DFT results

Calculations on a Ga atom (bonded to 4 O; to 5 O without the defect; 2.37 Å from the defect) at an O vacancy (charge +2; the missing O was bonded to 4 Ga; nearest metals Ga at 2.1 Å, Ga at 2.1 Å, Ga at 2.3 Å, Ga at 2.4 Å and Ga at 3.1 Å) in am-Ga2O3 with r2SCAN (remark: such values missed their lab check; a learned potential made the glass) yield a ⁷¹Ga NMR quadrupolar coupling parameter C_Q of -11.2 MHz and an asymmetry parameter of the nuclear quadrupole interaction of 0.25.

With r2SCAN ΔSCF on HSE06 geometries, we obtain for an O atom (bonded to 3 Si at 1.76 to 1.86 Å; 3.6 Å from the defect's centre; 3.5 Å into the amorphous SiO2 from the interface) at an O vacancy (charge +2; 2.0 Å into the amorphous SiO2 from the interface) in a stack of SiO2 on a 4H-SiC(11-20) substrate (remark: atoms' shifts narrowly missed their lab check; one small model of the interface; atoms move off their sites) a XPS binding-energy shift of O 1s from the same atom's defect-free value of 2.87 eV.